Calculated properties

RPBE on r2SCAN+rVV10 geometries predicts that an orthorhombic (Pca2_1) HfO$_{2}$(001) ferroelectric capacitor with Ti-terminated TiN(111) electrodes at zero bias (8 cation planes thick, rock-salt TiN strained to fit the film, abrupt single-domain model, polarization counted from cubic fluorite, with 1 O removed for each outermost cation at its top interface, polarized away from the top interface) (remark: the same calculation in HSE06 missed its lab check) has a Schottky barrier for electrons Φ$_{Bn}$ (P away from the contact) of 1.24 eV, an electron injection barrier at the electrode to which the polarization points of 1.23 eV, a hole Schottky barrier height with polarization pointing away from the interface of 3.32 eV and a hole injection barrier at the electrode to which the polarization points of 3.34 eV. PBEsol on r2SCAN+rVV10 geometries predicts that a shorted capacitor of polar (Pca21) Hf0.5Zr0.5O2 (001) on Ti-ended TiN(111) and under W(110) (8 cation planes thick, ordered alloy, rock-salt TiN and bcc W strained to fit the film, abrupt single-domain model, polarization counted from cubic fluorite, polarized away from the top interface) (remark: the same calculation in HSE06 missed its lab check; the film became distorted at an interface) has an electron injection barrier at the electrode to which the polarization points of 0.31 eV. r2SCAN+rVV10 predicts that an MFM capacitor at V = 0 (film: Pca21 ZrO$_{2}$ (001), both electrodes: W (110)) (8 cation planes thick, bcc W strained to fit the film, abrupt single-domain model, polarization counted from cubic fluorite, with 1 O removed for each outermost cation at its top interface, polarized away from the top interface) (remark: the same calculation in HSE06 missed its lab check) has a Schottky barrier for electrons Φ$_{Bn}$ (P away from the contact) of 1.29 eV, an electron injection barrier at the electrode to which the polarization points of 1.92 eV, a hole Schottky barrier height with polarization pointing away from the interface of 3.13 eV and a hole injection barrier at the electrode to which the polarization points of 2.50 eV. RPBE on r2SCAN+rVV10 geometries gives a shorted capacitor of polar (Pca21) Hf0.5Zr0.5O2 (001) between O-ended RuO2(100) electrodes (8 cation planes thick, ordered alloy, rutile RuO2 strained to fit the film, abrupt single-domain model, polarization counted from cubic fluorite, with 1/2 O removed and 1/2 F added for each outermost cation at its top interface, polarized toward the top interface) (remark: the same calculation in HSE06 missed its lab check; an electrode reconstructed) a Schottky barrier for electrons Φ$_{Bn}$ (P away from the contact) of 3.23 eV, an electron injection barrier at the electrode to which the polarization points of 1.96 eV, a hole Schottky barrier height with polarization pointing away from the interface of 0.91 eV and a hole injection barrier at the electrode to which the polarization points of 2.18 eV. RPBE on r2SCAN+rVV10 geometries gives a shorted capacitor of tetragonal (P4mm) PbZr0.5Ti0.5O3 (001) between Pt(001) electrodes (16 cation planes thick, ending in (Zr,Ti)O2 below and PbO above, ordered alloy, fcc Pt strained to fit the film, abrupt single-domain model, polarized toward the top interface) (remark: the same calculation in HSE06 missed its lab check) a Schottky barrier for electrons Φ$_{Bn}$ (P away from the contact) of 1.26 eV, an electron injection barrier at the electrode to which the polarization points of 1.03 eV, a hole Schottky barrier height with polarization pointing away from the interface of 1.23 eV and a hole injection barrier at the electrode to which the polarization points of 1.46 eV. RPBE on r2SCAN+rVV10 geometries gives an orthorhombic (Pca2_1) Hf$_{0.5}$Zr$_{0.5}$O$_{2}$(001) ferroelectric capacitor with Ti-terminated TiN(111) electrodes at zero bias (8 cation planes thick, ordered alloy, rock-salt TiN strained to fit the film, single domain, polarization counted from cubic fluorite, with Al in place of all the outermost cations and 1/2 O removed for each outermost cation at its top interface, polarized away from the top interface) (remark: the same calculation in HSE06 missed its lab check; the film became distorted at an interface) a Schottky barrier for electrons Φ$_{Bn}$ (P away from the contact) of 1.41 eV, an electron injection barrier at the electrode to which the polarization points of 0.30 eV, a hole Schottky barrier height with polarization pointing away from the interface of 2.73 eV and a hole injection barrier at the electrode to which the polarization points of 3.83 eV. PBEsol with a finer k-mesh on r2SCAN+rVV10 geometries predicts that ferroelectric orthorhombic (Pca2_1) Hf$_{0.5}$Zr$_{0.5}$O$_{2}$(111) sandwiched between short-circuited Pt(111) electrodes (6 cation planes thick, ordered alloy, fcc Pt strained to fit the film, abrupt single-domain model, polarization counted from cubic fluorite, with Nb in place of all the outermost cations and 1/2 O added for each outermost cation at its top interface, polarized toward the top interface) (remark: the same calculation in HSE06 missed its lab check; an electrode reconstructed; rough, as the potential in the film isn't linear; the film became distorted at an interface) has a Schottky barrier for electrons Φ$_{Bn}$ (P away from the contact) of 2.19 eV, an electron injection barrier at the electrode to which the polarization points of 1.72 eV, a hole Schottky barrier height with polarization pointing away from the interface of 1.88 eV and a hole injection barrier at the electrode to which the polarization points of 2.35 eV. LDA on r2SCAN+rVV10 geometries gives an orthorhombic (Pca2_1) Hf$_{0.5}$Zr$_{0.5}$O$_{2}$(001) ferroelectric capacitor with O-terminated IrO$_{2}$(100) electrodes at zero bias (8 cation planes thick, ordered alloy, rutile IrO2 strained to fit the film, abrupt single-domain model, polarization counted from cubic fluorite, with 1/2 N added for each outermost cation at its top interface, polarized away from the top interface) (remark: the same calculation in HSE06 missed its lab check; an electrode reconstructed) a Schottky barrier for electrons Φ$_{Bn}$ (P away from the contact) of 2.47 eV, an electron injection barrier at the electrode to which the polarization points of 1.19 eV, a hole Schottky barrier height with polarization pointing away from the interface of 1.47 eV and a hole injection barrier at the electrode to which the polarization points of 2.75 eV. LDA on r2SCAN+rVV10 geometries predicts that a shorted capacitor of monoclinic (P21/c) ZrO2 (001) between Ir(110) electrodes (8 cation planes thick, clamped to the polar phase's lattice, twofold axis a along the polar phase's long axis, fcc Ir strained to fit the film, abrupt single-domain model) (remark: the same calculation in HSE06 missed its lab check) has an electron barrier height averaged over both interfaces of 1.12 eV and a hole injection barrier averaged over the top and bottom electrodes of 2.48 eV. r2SCAN+rVV10 predicts that an MFM capacitor at V = 0 (film: Pca21 Hf$_{0.5}$Zr$_{0.5}$O$_{2}$ (001), both electrodes: Mo (110)) (8 cation layers thick, ordered cation sublattice, bcc Mo matched to the film's in-plane cell, single-domain model with abrupt interfaces, polarization taken relative to cubic fluorite, Ti-substituted first electrode plane at the top interface, polarization pointing away from that interface) (remark: the same calculation in HSE06 missed its lab check) has a Schottky barrier for electrons Φ$_{Bn}$ (P away from the contact) of 1.06 eV, an electron injection barrier at the electrode to which the polarization points of 1.62 eV, a hole Schottky barrier height with polarization pointing away from the interface of 3.56 eV and a hole injection barrier at the electrode to which the polarization points of 2.99 eV. spin-polarized r2SCAN+rVV10 on geometries relaxed without spin predicts that a shorted capacitor of wurtzite AlN (0001) between Ti-ended TiN(111) electrodes (8 cation planes thick, rock-salt TiN strained to fit the film, abrupt single-domain model, with 1/3 N removed for each outermost cation at its top interface, polarized toward the top interface) (remark: the same calculation in HSE06 missed its lab check; sensitive to spin) has a Schottky barrier for electrons Φ$_{Bn}$ (P away from the contact) of 2.29 eV, an electron injection barrier at the electrode to which the polarization points of 1.91 eV, a hole Schottky barrier height with polarization pointing away from the interface of 2.64 eV and a hole injection barrier at the electrode to which the polarization points of 3.02 eV. TASK on r2SCAN+rVV10 geometries predicts that a shorted capacitor of wurtzite Al0.67Sc0.33N (0001) between Ti-ended TiN(111) electrodes (8 cation planes thick, ordered alloy with zigzag chains of the rarer cation, rock-salt TiN strained to fit the film, single domain, with Y in place of all the outermost cations at its top interface, polarized away from the top interface) (remark: the same calculation in HSE06 missed its lab check; the electrode is strained by up to 5.6%; carriers spilled into the film in r2SCAN+rVV10, so barriers and fields reflect a pinned band edge, not the interface) has a Schottky barrier for electrons Φ$_{Bn}$ (P away from the contact) of -0.73 eV, an electron injection barrier at the electrode to which the polarization points of 2.22 eV, a hole Schottky barrier height with polarization pointing away from the interface of 4.90 eV and a hole injection barrier at the electrode to which the polarization points of 1.95 eV. LDA on r2SCAN+rVV10 geometries predicts that a wurtzite Al$_{0.67}$Sc$_{0.33}$N(0001) thin-film capacitor with its top and bottom Mo(110) electrodes shorted together (8 cation planes thick, ordered alloy with zigzag chains of the rarer cation, bcc Mo strained to fit the film, single domain, with Mg in place of all the outermost cations at its top interface, polarized away from the top interface) (remark: the same calculation in HSE06 missed its lab check) has a Schottky barrier for electrons Φ$_{Bn}$ (P away from the contact) of 1.29 eV, an electron injection barrier at the electrode to which the polarization points of 1.00 eV, a hole Schottky barrier height with polarization pointing away from the interface of 1.36 eV and a hole injection barrier at the electrode to which the polarization points of 1.66 eV. r2SCAN+rVV10 gives a shorted capacitor of tetragonal (P4mm) PbTiO3 (001) between Cu(001) electrodes (16 cation planes thick, ending in TiO2 below and PbO above, fcc Cu strained to fit the film, abrupt single-domain model, polarized toward the top interface, reached by spontaneous reversal from the opposite polarity) (remark: the same calculation in HSE06 missed its lab check; the electrode is strained by up to 8.7%; a band edge is near the Fermi level in r2SCAN+rVV10, so carriers may spill into the film) a Schottky barrier for electrons Φ$_{Bn}$ (P away from the contact) of 0.92 eV, an electron injection barrier at the electrode to which the polarization points of 0.23 eV, a hole Schottky barrier height with polarization pointing away from the interface of 1.09 eV and a hole injection barrier at the electrode to which the polarization points of 1.78 eV. PBEsol with a finer k-mesh on r2SCAN+rVV10 geometries predicts that a shorted MIM capacitor with Ni(001) electrodes and a tetragonal (P42/nmc) Hf$_{0.5}$Zr$_{0.5}$O$_{2}$(100) dielectric (8 cation planes thick, ordered alloy, clamped to the polar phase's lattice, pseudocubic indices, fourfold axis in the plane along the polar phase's long axis, fcc Ni strained to fit the film, abrupt single-domain model) (remark: the same calculation in HSE06 missed its lab check) has an electron barrier height averaged over both interfaces of 1.05 eV and a hole injection barrier averaged over the top and bottom electrodes of 3.21 eV. HSE06 band edges on the r2SCAN+rVV10 line-up predicts that a shorted PbTiO$_{3}$ FeCAP (P4mm phase, (001) orientation) with RuO$_{2}$-terminated SrRuO$_{3}$(001) on both sides (film of 17 cation layers ending in PbO, SrRuO$_{3}$ (cubic perovskite) electrodes matched to the film's in-plane lattice, ideal abrupt monodomain model, Ca substituted for every terminal cation at the top interface, polarized away from the bottom interface) (remark: this method missed its lab check; sensitive to spin; a band edge is near the Fermi level in r2SCAN+rVV10, so carriers may spill into the film) has a Schottky barrier for electrons Φ$_{Bn}$ (P away from the contact) of 1.77 eV, an electron injection barrier at the electrode to which the polarization points of 0.47 eV, a hole Schottky barrier height with polarization pointing away from the interface of 1.09 eV and a hole injection barrier at the electrode to which the polarization points of 2.39 eV. LDA on r2SCAN+rVV10 geometries gives a shorted capacitor of polar (Pca21) HfO2 (001) between W(110) electrodes (8 cation planes thick, bcc W strained to fit the film, abrupt single-domain model, polarization counted from cubic fluorite, with 1/2 H added for each outermost cation at its top interface, polarized away from the top interface) (remark: the same calculation in HSE06 missed its lab check) a Schottky barrier for electrons Φ$_{Bn}$ (P away from the contact) of 1.66 eV, an electron injection barrier at the electrode to which the polarization points of 1.95 eV, a hole Schottky barrier height with polarization pointing away from the interface of 2.65 eV and a hole injection barrier at the electrode to which the polarization points of 2.36 eV. PBEsol on r2SCAN+rVV10 geometries gives a shorted capacitor of polar (Pca21) Hf0.5Zr0.5O2 (111) between Ru(0001) electrodes (6 cation planes thick, ordered alloy, hcp Ru strained to fit the film, abrupt single-domain model, polarization counted from cubic fluorite, with Ge in place of all the outermost cations at its top interface, polarized away from the top interface) (remark: the same calculation in HSE06 missed its lab check) a Schottky barrier for electrons Φ$_{Bn}$ (P away from the contact) of 2.14 eV, an electron injection barrier at the electrode to which the polarization points of 1.76 eV, a hole Schottky barrier height with polarization pointing away from the interface of 1.79 eV and a hole injection barrier at the electrode to which the polarization points of 2.17 eV. PBEsol on r2SCAN+rVV10 geometries gives an MFM capacitor at V = 0 (film: Pca21 HfO$_{2}$ (001), both electrodes: Mo (110)) (8 cation planes thick, bcc Mo strained to fit the film, abrupt single-domain model, polarization counted from cubic fluorite, with 1/2 H added for each outermost cation at its top interface, polarized toward the top interface) (remark: the same calculation in HSE06 missed its lab check) a Schottky barrier for electrons Φ$_{Bn}$ (P away from the contact) of 1.65 eV, an electron injection barrier at the electrode to which the polarization points of 1.97 eV, a hole Schottky barrier height with polarization pointing away from the interface of 2.74 eV and a hole injection barrier at the electrode to which the polarization points of 2.43 eV. PBEsol with a finer k-mesh on r2SCAN+rVV10 geometries gives a shorted capacitor of wurtzite Zn0.67Mg0.33O (0001) between Ir-ended IrAl(001) electrodes (8 cation planes thick, ordered alloy with zigzag chains of the rarer cation, CsCl-type IrAl strained to fit the film, abrupt single-domain model) (remark: the same calculation in HSE06 missed its lab check; the electrode is strained by up to 6.2%; a band edge is near the Fermi level in r2SCAN+rVV10, so carriers may spill into the film) a Schottky barrier for electrons Φ$_{Bn}$ (P away from the contact) of -0.27 eV, an electron injection barrier at the electrode to which the polarization points of 0.47 eV, a hole Schottky barrier height with polarization pointing away from the interface of 1.88 eV and a hole injection barrier at the electrode to which the polarization points of 1.14 eV. PBEsol on r2SCAN+rVV10 geometries gives ferroelectric orthorhombic (Pca2_1) ZrO$_{2}$(111) sandwiched between short-circuited Pd(111) electrodes (6 cation layers, mismatch taken up by straining the fcc Pd, abrupt interfaces, no domain walls, P = 0 taken at cubic fluorite) (remark: the same calculation in HSE06 missed its lab check) a Schottky barrier for electrons Φ$_{Bn}$ (P away from the contact) of 1.89 eV, an electron injection barrier at the electrode to which the polarization points of 1.74 eV, a hole Schottky barrier height with polarization pointing away from the interface of 1.93 eV and a hole injection barrier at the electrode to which the polarization points of 2.08 eV. RPBE on r2SCAN+rVV10 geometries gives (0001)-oriented wurtzite-type AlN between Ru(0001) electrodes at zero bias (8 cation planes thick, hcp Ru strained to fit the film, abrupt single-domain model, with 1/3 N removed for each outermost cation at its top interface, polarized away from the top interface) (remark: the same calculation in HSE06 missed its lab check) a Schottky barrier for electrons Φ$_{Bn}$ (P away from the contact) of 2.01 eV, an electron injection barrier at the electrode to which the polarization points of 2.77 eV, a hole Schottky barrier height with polarization pointing away from the interface of 2.35 eV and a hole injection barrier at the electrode to which the polarization points of 1.59 eV. PBEsol with a finer k-mesh on r2SCAN+rVV10 geometries predicts that a shorted capacitor of polar (Pca21) Hf0.5Zr0.5O2 (001) on Ti-ended TiN(111) and under Ta(110) (8 cation planes thick, ordered alloy, rock-salt TiN and bcc Ta strained to fit the film, abrupt single-domain model, polarization counted from cubic fluorite, polarized toward the top interface) (remark: the same calculation in HSE06 missed its lab check) has a Schottky barrier for electrons Φ$_{Bn}$ (P away from the contact) of 0.81 eV, an electron injection barrier at the electrode to which the polarization points of 1.47 eV, a hole Schottky barrier height with polarization pointing away from the interface of 3.25 eV and a hole injection barrier at the electrode to which the polarization points of 2.59 eV. LDA on r2SCAN+rVV10 geometries gives a wurtzite Al$_{0.67}$Sc$_{0.33}$N(0001) thin-film capacitor with its top and bottom Pt(111) electrodes shorted together (8 cation planes thick, ordered alloy with zigzag chains of the rarer cation, fcc Pt strained to fit the film, single domain, with 1/3 O added for each outermost cation at its top interface, polarized toward the top interface) (remark: the same calculation in HSE06 missed its lab check; an interface reacted) a Schottky barrier for electrons Φ$_{Bn}$ (P away from the contact) of 1.32 eV, an electron injection barrier at the electrode to which the polarization points of 0.67 eV, a hole Schottky barrier height with polarization pointing away from the interface of 1.20 eV and a hole injection barrier at the electrode to which the polarization points of 1.85 eV. RPBE on r2SCAN+rVV10 geometries gives an orthorhombic (Pca2_1) Hf$_{0.5}$Zr$_{0.5}$O$_{2}$(001) ferroelectric capacitor with B-terminated ZrB$_{2}$(0001) electrodes at zero bias (t$_{FE}$ = 8 cation layers, ordered alloy, ZrB$_{2}$ (AlB$_{2}$ type) strained to match the FE, single domain, abrupt electrode/FE interfaces, P = 0 for cubic fluorite) (remark: the same calculation in HSE06 missed its lab check) an electron injection barrier at the electrode to which the polarization points of 2.43 eV and a hole injection barrier at the electrode to which the polarization points of 1.77 eV. r2SCAN+rVV10 gives a shorted capacitor of polar (Pca21) Hf0.5Zr0.5O2 (111) between Rh(111) electrodes (6 cation planes thick, ordered alloy, fcc Rh strained to fit the film, abrupt single-domain model, polarization counted from cubic fluorite, with 1/2 F added for each outermost cation at its top interface, polarized toward the top interface) (remark: the same calculation in HSE06 missed its lab check; rough, as the potential in the film isn't linear; the film became distorted at an interface) a Schottky barrier for electrons Φ$_{Bn}$ (P away from the contact) of 2.25 eV, an electron injection barrier at the electrode to which the polarization points of 2.51 eV, a hole Schottky barrier height with polarization pointing away from the interface of 2.42 eV and a hole injection barrier at the electrode to which the polarization points of 2.16 eV. PBEsol with a finer k-mesh on r2SCAN+rVV10 geometries gives a shorted Al$_{0.86}$Sc$_{0.14}$N thin-film capacitor (wurtzite structure, (0001) orientation) with WN(0001) electrodes terminated by tungsten (abrupt-interface single-domain slab with 8 cation planes, minority cations forming ordered zigzag chains, film lattice imposed in plane on NiAs-type WN) (remark: the same calculation in HSE06 missed its lab check) a Schottky barrier for electrons Φ$_{Bn}$ (P away from the contact) of 1.10 eV, an electron injection barrier at the electrode to which the polarization points of 1.81 eV, a hole Schottky barrier height with polarization pointing away from the interface of 2.31 eV and a hole injection barrier at the electrode to which the polarization points of 1.61 eV. LDA on r2SCAN+rVV10 geometries predicts that a shorted capacitor of wurtzite AlN (0001) between TaC(110) electrodes (8 cation planes thick, rock-salt TaC strained to fit the film, abrupt single-domain model) (remark: the same calculation in HSE06 missed its lab check; an electrode reconstructed) has a Schottky barrier for electrons Φ$_{Bn}$ (P away from the contact) of 2.34 eV, an electron injection barrier at the electrode to which the polarization points of 2.23 eV, a hole Schottky barrier height with polarization pointing away from the interface of 1.98 eV and a hole injection barrier at the electrode to which the polarization points of 2.09 eV. HSE06 band edges on the r2SCAN+rVV10 line-up predicts that a shorted capacitor of wurtzite AlN (0001) between Pt(111) electrodes (8 cation planes thick, fcc Pt strained to fit the film, abrupt single-domain model, with 1/3 N removed and 1/3 O added for each outermost cation at its top interface, polarized toward the top interface) (remark: this method missed its lab check; an electrode reconstructed) has a Schottky barrier for electrons Φ$_{Bn}$ (P away from the contact) of 3.57 eV, an electron injection barrier at the electrode to which the polarization points of 2.76 eV, a hole Schottky barrier height with polarization pointing away from the interface of 2.07 eV and a hole injection barrier at the electrode to which the polarization points of 2.88 eV. HSE06 band edges on the r2SCAN+rVV10 line-up gives a shorted parallel-plate capacitor made of (0001)-oriented WZ Ga$_{0.67}$Sc$_{0.33}$N and (111)-oriented, vanadium-terminated VN electrodes (single-domain film of 8 cation layers, zigzag-chain ordering of the minority cation, NaCl-type VN coherently strained to the film) (remark: this method missed its lab check; an interface reacted; rough, as the potential in the film isn't linear) a Schottky barrier for electrons Φ$_{Bn}$ (P away from the contact) of 1.49 eV, an electron injection barrier at the electrode to which the polarization points of 1.54 eV, a hole Schottky barrier height with polarization pointing away from the interface of 2.77 eV and a hole injection barrier at the electrode to which the polarization points of 2.72 eV. r2SCAN+rVV10 gives a shorted capacitor of polar (Pca21) Hf0.5Zr0.5O2 (001) between W(110) electrodes (8 cation planes thick, ordered alloy, bcc W strained to fit the film, abrupt single-domain model, polarization counted from cubic fluorite, with Ti in place of the metal of the electrode's first plane at its top interface, polarized toward the top interface) (remark: the same calculation in HSE06 missed its lab check; a band edge is near the Fermi level in r2SCAN+rVV10, so carriers may spill into the film; electrons in the film probably pin an interface's barrier) a Schottky barrier for electrons Φ$_{Bn}$ (P away from the contact) of 1.36 eV, an electron injection barrier at the electrode to which the polarization points of 0.27 eV, a hole Schottky barrier height with polarization pointing away from the interface of 3.23 eV and a hole injection barrier at the electrode to which the polarization points of 4.31 eV. RPBE on r2SCAN+rVV10 geometries predicts that an MFM capacitor at V = 0 (film: Pca21 ZrO$_{2}$ (111), both electrodes: Ru (0001)) (6 cation planes thick, hcp Ru strained to fit the film, abrupt single-domain model, polarization counted from cubic fluorite, with 1/2 O removed and 1/2 N added for each outermost cation at its top interface, polarized away from the top interface) (remark: the same calculation in HSE06 missed its lab check) has a Schottky barrier for electrons Φ$_{Bn}$ (P away from the contact) of 1.36 eV, an electron injection barrier at the electrode to which the polarization points of 1.64 eV, a hole Schottky barrier height with polarization pointing away from the interface of 2.56 eV and a hole injection barrier at the electrode to which the polarization points of 2.27 eV.